Compound & Symmetry & Method & Result & measured \\
\hline
Ag2TeO3(111) slab & P21/c & DFT (r2SCAN) & γ_surf 0.37 J/m² & - \\
TlAlS2 & I4/mcm & DFT (r2SCAN) & D_calc 5.14 g cm⁻³; signed distance to the hull of all other phases (positive above) 39 meV per atom; cohesive energy of the solid 3.91 eV atom⁻¹ & - \\
B2O3 & Cmcm & r2SCAN+rVV10 & self-trapping energy EST of a hole 0.69 eV; hole polaron level above the VBM 2.04 eV & - \\
Al7Ag5Ca & Imm2 & DFT (r2SCAN) & signed spin polarisation of the current (majority +, minority −) 0.00 %; smallest principal plasma frequency 4.49 eV; largest principal plasma frequency 5.16 eV; resistivity scaling figure of merit ρ0 × λ 18.3 10⁻¹⁶ Ω m²; ρ0λ along the optimal transport axis 16.1 10⁻¹⁶ Ω m²; worst-axis ρλ product 20.9 10⁻¹⁶ Ω m² & - \\
Ga16Ir15(0001) slab & R-3m & DFT (r2SCAN) & E_vac − EF 4.81 eV & - \\
GaAsO4 & Pnma & hybrid DFT (HSE06) & calculated electronic band gap 4.69 eV & - \\
monoclinic As2Se3 & P21/c & r2SCAN+rVV10 & D_calc 4.91 g cm⁻³; signed distance to the hull of all other phases (positive above) -34 meV per atom; cohesive energy of the solid 2.97 eV atom⁻¹ & density = 4.85 g/cm³ (monoclinic, single crystal, 293 K); As2Se3 (phase not stated): cohesive energy = 2.93 eV per atom (heats of formation) \\
Ga2Zn2SrN4 & P4/m & DFT (r2SCAN) & net spin moment 0.00 Bohr magnetons per atom & - \\